| crystal | symmetry | method | result |
|---|---|---|---|
| SrCl6F2 | P-1 | r2SCAN + SOC | valence-band spin splitting Δ_v 0.00 meV; spin-splitting parameter α of the valence band 0.00 eV Å; conduction-electron spin splitting 0.00 meV; linear spin-splitting coefficient of the conduction band 0.00 eV Å |
| BiSc5Se4 | Immm | DFT-r2SCAN | V_zz(Bi) -15.1 ×10²¹ V/m²; Bi quadrupolar asymmetry parameter η_Q 0.36; Bi quadrupolar coupling constant C_Q (absolute value) 154 MHz; max. NQR freq. (Bi) 25.3 MHz |